DFT results

Sn on Si's site at the intrinsic stacking fault on (111) in silicon in Fd-3m, No. 227 (in the q = 0 charge state) was studied in r2SCAN (VASP), where its Bader charge of Sn at the site nearest the fault plane equals 0.1 e, its minimum Sn–Si separation for the site nearest the fault plane equals 2.536 Å, its Sn off-site displacement (site nearest the fault plane) equals 0.01 Å, its tin Bader net charge away from the fault (bulk-like site) equals 0.1 e, its minimum Sn–Si distance far from the fault plane equals 2.530 Å and its off-center displacement of Sn far from the fault equals 0.00 Å.
Within r2SCAN+rVV10 + harmonic transition-state theory on rescaled r2SCAN geometries and vibrations, Ar hopping between interstitial positions in copper dialuminide in I4/mcm, No. 140 (maximum over directions, along [001], 1 bar of argon, treated as a dilute solid solution with no compound phases) (remark: not checked against measurements; the small cell strains the interstitial, raising its energy; the small cell strains the saddle, raising its energy; one saddle of the network is mostly a move of host atoms, with an assumed prefactor) is found to have a common logarithm of the permeability coefficient in atoms per metre per second at 100 °C of -71.9, a common logarithm of the permeability coefficient in atoms per metre per second at 400 °C of -33.2 and a common logarithm of the permeability coefficient in atoms per metre per second at 800 °C of -15.3.
Within harmonic transition-state theory on optB88-vdW//rev-vdW-DF2, the reaction CH3C(CH)NC* → CH3CCH* + CN* on Co/Si-terminated CoSi(100) (remark: the same calculation in rev-vdW-DF2 missed its lab check on barriers) is found to have a log10(k_f/s⁻¹) at 200 °C of 1.8, a log10(k_f/s⁻¹) at 300 °C of 3.7, a log10(k_f/s⁻¹) at 400 °C of 5.1 and a base-10 logarithm of the per-site reverse rate constant in s⁻¹ at 300 °C and unit coverages of 6.4.
The reaction Zn(CH3)* + F* → Zn vacancy + ZnF(CH3)(g) at a top Zn atom (originally bonded to 5 F) on (110) ZnF2 (1.65 nm² surface cell) was studied in r2SCAN+rVV10 (remark: not checked against measurements), where its etch product desorption energy equals 2.45 eV.